HSE06+BSE run on ScInC3N6 in Cm finished: exciton binding energy (lowest direct state) = 0.593 eV, E_opt (first bright exciton) = 2.556 eV
r2SCAN run on Al2NiCo3 in Cm, -0.8% equibiaxial strain in (100) finished: distance from nickel to the furthest atom in its first coordination sphere = 2.647 Å, strain along the (100) plane normal = 1.240 %